compound  space group  system  theory  remark  result
Al$_3$N$_7$Y$_4$  R3m  -  PET-OMat-S (machine-learned potential)  -  cell volume per atom 12 A^3/atom
C$_3$Si$_5$  R3m  -2% uniaxial strain along [0001]  MACE-MPA-0 (machine-learned potential)  -  strain-induced change in total energy 3.550 meV per atom; uniaxial stress (+ tensile, − compressive) -4.917 GPa
AuCsF$_6$Rb  Cm  +2% biaxial strain in the (010) plane  PET-MAD-S 1.6 (machine-learned potential)  -  lowest zone-centre optic mode frequency (negative when imaginary) 59.00 cm^-1
spinel zinc gallate  -  at 6 GPa  PET-MAD-S 1.6 (machine-learned potential)  -  cell volume per atom 10 A^3/atom
CsNaHgSe2  I-4m2  -  PBEsol+D3(BJ)  -  CBM effective mass 0.11 m_e
Al$_2$Ba$_2$Ga$_2$SSe$_7$  Cm  -  DFT (PBEsol)  -  orientationally averaged electronic relative permittivity ε$_r$,∞ 5.857; zero-frequency electronic refractive index (directional average) 2.420
AgAuIn$_3$Sn  Pmm2  at 1.5 GPa  DFT (r2SCAN)  without LO-TO splitting  highest optical phonon frequency at Γ 154 cm^-1
RuCoNiAl3  P4mm  -  DFT (r2SCAN)  -  phonon-induced electrical resistivity parallel to the basal plane at room temperature 8.732 uOhm cm; phonon resistivity ρ$_{ph}$ parallel to c at room temperature 9.547 uOhm cm; total EPC strength λ 0.147; conduction-electron mean free path at room temperature 23.86 nm
Al$_2$S$_5$SeZn$_3$  R3  -1% biaxial strain in the (0001) plane  DFT (r2SCAN)  -  strain-induced change in total energy 1.410 meV per atom; mean biaxial stress (tension positive) -1.082 GPa
Ni$_2$As$_2$O$_7$ (nickel pyroarsenate)  C2/m  at 15 GPa  hybrid DFT (HSE06)  -  theoretical electronic band gap 4.7 eV
S$_2$SeTe$_2$Zn$_5$  Cm  -2% biaxial strain in the (001) plane  DD-r²SCANH+SOC  -  theoretical electronic band gap 2.2 eV
SSe$_2$TeZr$_2$  Cm  -1% uniaxial strain along [010]  rVV10  -  cell volume per atom 27 A^3/atom
LaRh2Zn3  P6/mmm  -  PET-MAD-S 1.6 (machine-learned potential)  -  G$_{Hill}$ 33.53 GPa; Young's modulus E in the Hill approximation 90.88 GPa; c$_{11}$ 120.5 GPa; c$_{12}$ 83.97 GPa; c$_{13}$ 92.31 GPa; c$_{33}$ 189.9 GPa
MgCd2BiClI2  Pm  -  EV93  -  orientationally averaged effective hole mass (harmonic average) 0.187 m_e
BeCa  Pmma  -  PET-OMAD-S (machine-learned potential)  doubtful: the cell and its end members may not have kept one structure  ΔE$_{mix}$ vs. P63/mmc Be and P63/mmc Ca 343.0 meV per atom
IrRhTi$_2$  Fm$\bar{3}$m  -  r²SCAN+D3(BJ)-ATM  -  ΔH$_f$ -0.8 eV per atom
Al$_3$AsInSb$_3$  Cm  at 2 GPa  PBE0-1/3  -  theoretical lowest direct bandgap 2.168 eV
In$_4$PSb$_3$  Cm  on the lattice of In4As3P  DFT (PBEsol)  -  lowest zone-centre optic mode frequency (negative when imaginary) -25.99 cm^-1
B2 ruthenium aluminide  -  -  PET-MAD-S 1.6 (machine-learned potential)  without LO-TO splitting  highest optical phonon frequency at Γ 320 cm^-1
CuInZnZr  F$\bar{4}$3m  -  PET-MAD-S 1.6 (machine-learned potential)  without LO-TO splitting  highest optical phonon frequency at Γ 190 cm^-1
LuAgOS  Cmme  -  SevenNet-0 (machine-learned potential)  -  G$_{Hill}$ 23.31 GPa; Young's modulus E in the Hill approximation 64.53 GPa; Poisson's ratio (Hill) 0.384; polycrystalline P-wave velocity 3.935 km s⁻¹; transverse elastic wave velocity in the polycrystal 1.707 km s⁻¹; Debye temperature from elastic wave velocities 222.5 K
NbGa  Cmcm  -  PET-OMat-S (machine-learned potential)  without LO-TO splitting  highest optical phonon frequency at Γ 286 cm^-1
Ga$_4$Ge$_4$S$_3$Te  Pm  -  DFT-LDA  -  alloy formation enthalpy from the R$\bar{3}$m parent compounds GaGeTe and GaGeS 8.897 meV per atom
AlMgNi$_2$  P4/mmm  +0.75% uniaxial strain along [110]  AM05  without LO-TO splitting  highest optical phonon frequency at Γ 331 cm^-1
Br$_3$ClCsOV  P1  -  DFT (PBEsol)  -  cell volume per atom 30 A^3/atom
SiGe7  P-4m2  at 8 GPa  PET-MAD-S 1.6 (machine-learned potential)  -  lowest zone-centre optic mode frequency (negative when imaginary) 63.77 cm^-1
Al$_2$As$_2$BiGa  I$\bar{4}$m2  -  PET-MAD-S 1.6 (machine-learned potential)  without LO-TO splitting  highest optical phonon frequency at Γ 345 cm^-1
As$_2$Cd$_2$Sr  P$\bar{3}$m1  -  hybrid DFT (HSE06)  -  theoretical electronic band gap 0.9 eV
CGeSiSn  Cc  -  DFT (r2SCAN)  -  cell volume per atom 18 A^3/atom
B-Ta2O5  C2/c  at 3 GPa  DFT (r2SCAN)  without LO-TO splitting  highest optical phonon frequency at Γ 965 cm^-1
In2GaAlP4  R3m  -  PBEsol+D3  -  cell volume per atom 23 A^3/atom
MnSiO$_3$ (manganese metasilicate)  R$\bar{3}$  -  vdW-DF2  -  theoretical electronic band gap 2.1 eV